First-principles data

monoclinic Y₃NiO₆ (P2/m); r²SCAN+U; formation energy from the elements -3.08 eV/atom
monoclinic Y₂MoN₃ (Pm); r2SCAN; formation energy from the elements -1.47 eV/atom
Mn3Al2B3 (Cmcm); r2SCAN; formation energy from the elements -0.36 eV/atom
orthorhombic Ti₂GeO₅ (Pbca); r²SCAN+U; formation energy from the elements -2.80 eV/atom
MgMnScO4 (P31m); r²SCAN+U; formation energy from the elements -2.98 eV/atom
triclinic CaHg₃As₆O₁₈Br₂ (P1); r2SCAN; formation energy from the elements -1.31 eV/atom
cubic LiGa₄PbAs₃ (P4̄3m); r2SCAN; formation energy from the elements -0.21 eV/atom
triclinic CaAgTe₂ (P1); r2SCAN; formation energy from the elements -0.98 eV/atom
rhombohedral LiBeTiF₇ (R3); r2SCAN; formation energy from the elements -3.51 eV/atom
monoclinic MoGeBi (Pm); r²SCAN+rVV10; formation energy from the elements 0.01 eV/atom
tetragonal FeCoAu₂ (P4mm); r2SCAN; formation energy from the elements -0.09 eV/atom
orthorhombic FeO (Immm); r²SCAN+U; formation energy from the elements -1.41 eV/atom; vs expt.: FeO (Fm-3m): formation enthalpy = -1.41 eV/atom